When hexagonal La$_{6}$Ni$_{4}$RuAl$_{3}$Sn [P$\bar{6}$m2] is calculated with r2SCAN, the nearest-neighbour bond length d(Ni–Al) is 2.53 angstrom, the nearest-neighbour bond length d(Ni–Ru) is 2.62 angstrom, the nearest-neighbour bond length d(La–Ni) is 2.88 angstrom, the nearest-neighbour bond length d(La–Ru) is 2.99 angstrom and the nearest-neighbour bond length d(La–Sn) is 3.41 angstrom.